Simulation summary

compound  symmetry  system  method  result
Pm6ZnSi2S14  P3, #143  -  r2SCAN meta-GGA  electric field gradient (EFG) Vzz at zinc nuclei 0.21 ×10²¹ V/m²; ηQ(Zn) 0.00; Zn NQCC (absolute value) 0.621 MHz; highest zero-field quadrupole resonance frequency of the Zn nuclei 0.186 MHz
Pt3B  Imm2, #44  -  r2SCAN meta-GGA  mean atoms-in-molecules (AIM) basin volume for Pt 16.2 Å3; mean atoms-in-molecules (AIM) basin volume for B 5.4 Å3
La6Ir3As  P21/m  -  r2SCAN meta-GGA  avg. Bader charge (La) 1.31 e; avg. Bader charge (Ir) -2.04 e; avg. Bader charge (As) -1.75 e
In2Sn  C2/m, #12  -  r2SCAN meta-GGA  ρ × λ (worst axis) 14.0 ×10⁻¹⁶ Ω m²
Ni4BP  P4/mmm, #123  -  r2SCAN meta-GGA  atomic volume 10.5 Å³/atom
CuZnSb2  Amm2, #38  121Sb Mössbauer spectroscopy  r2SCAN meta-GGA  site-averaged isomer shift δIS (rel. to InSb) -2.01 mm/s
Ca2AuZn3  Cm, #8  -  r2SCAN meta-GGA  NN Zn–Zn separation 2.59 Å; shortest Au–Zn distance 2.65 Å; shortest Ca–Au distance 3.08 Å; shortest Ca–Zn distance 3.11 Å
Rb2Pd3Se4  Fmmm, #69  -  r2SCAN+rVV10  energy offset between the first and second valence bands 0.26 eV
Ca3PdZn8  R-3m, #166  -  r2SCAN meta-GGA  wavelength of the reflectance dip 750 nm; dip reflectance 68 %
La9Ni5O19  Fmm2, #42  -  r2SCAN+U  a-axis hole mass mh,a 0.69 m_e
LiPb2GaBr6  R3  -  r2SCAN+rVV10  energy offset between the first and second valence bands 0.85 eV
CsCdScF6  Imma  -  r2SCAN+SOC  SOC-corrected r2SCAN band gap 5.31 eV
ordered Nb2W0.5Mo2.5  P4/mmm, #123  -  r2SCAN meta-GGA  L* (CIELAB colour) 79; color coordinate a* 2; CIELAB b* -1; C* value in CIELAB color space 2
C5H4CuO4  P41212  -  r2SCAN+rVV10  electric field gradient (EFG) Vzz at copper nuclei -7.51 ×10²¹ V/m²; ηQ(Cu) 0.11; Cu NQCC (absolute value) 40.0 MHz; highest zero-field quadrupole resonance frequency of the Cu nuclei 20.0 MHz
Cs2KSbCl6  P2_1/c, #14  -  r2SCAN+rVV10  theoretical smallest direct gap including spin–orbit coupling (SOC) 3.52 eV
NbAlB4  Immm, #71  -  r2SCAN meta-GGA  compression modulus 241 GPa
Sc2HfIr9  P4/mmm, #123  -  r2SCAN meta-GGA  bare plasma frequency ωpl 5.72 eV; rms electron group velocity at EF 4.19 ×10⁵ m/s; interconnect figure of merit ρλ 7.22 ×10⁻¹⁶ Ω m²; minimum unscreened plasma frequency 5.47 eV; largest principal value of ωp 5.84 eV; product of resistivity and electron mean free path along the most favourable axis 6.91 ×10⁻¹⁶ Ω m²
YAuTe2  Ima2, #46  -  r2SCAN+rVV10  per-atom electron population of the occupied Y(4d) states 2.0; per-atom electron population of the occupied Au(5d) states 9.7; DOS-weighted average of E − E_VBM over occupied Au 5d states -4.14 eV; per-atom electron population of the occupied Te(5s) states 1.8; DOS-weighted average of E − E_VBM over occupied Te 5s states -11.05 eV; per-atom electron population of the occupied Te(5p) states 4.5
caesium manganese chloride (CsMnCl3)  Pm-3m, #221  -  r2SCAN+U+rVV10  electric field gradient (EFG) Vzz at cesium nuclei 0.00 ×10²¹ V/m²; electric field gradient (EFG) Vzz at manganese nuclei 0.00 ×10²¹ V/m²; electric field gradient (EFG) Vzz at chlorine nuclei 10.4 ×10²¹ V/m²; ηQ(Cl) 0.00; Cl NQCC (absolute value) 20.6 MHz; highest zero-field quadrupole resonance frequency of the Cl nuclei 10.3 MHz
Rb2In2B2P4O16(OH)2  P-1, #2  -  r2SCAN+SOC  spin-orbit-induced spin splitting in the valence band 0.00 meV; α (VB spin splitting) 0.00 eV Å; conduction-band spin splitting Δc 0.00 meV; conduction-band spin-splitting constant α 0.00 eV Å
sodium strontium orthoborate (NaSrBO3)  P2_1/c, #14  -  r2SCAN shifted to the HSE06 gap  direct absorption edge (α = 1 μm⁻¹) 6.45 eV; theoretical blueshift of the absorption onset from the bandgap 0.77 eV; direct absorption edge (α = 10 μm⁻¹) 7.57 eV; α_dir(589 nm) 0.00 per μm; photovoltaic efficiency limit of a 0.5 μm film from direct optical transitions 0.0 %
Ta3V8Al  P3m1  -  r2SCAN meta-GGA  E_f -0.07 eV/atom
Hf2MoAu  P4/mmm, #123  -  r2SCAN meta-GGA  volume-normalized absorption cross section of a small nanosphere in water (400–700 nm) 12 μm²/μm³; volume-normalized absorption cross section of a small nanosphere in water (700–1350 nm) 6.9 μm²/μm³
C5H8N12O5  P-1, #2  -  HSE06 hybrid DFT  theoretical minimum vertical gap between the valence and conduction bands 3.97 eV; theoretical SOC-corrected band gap 3.91 eV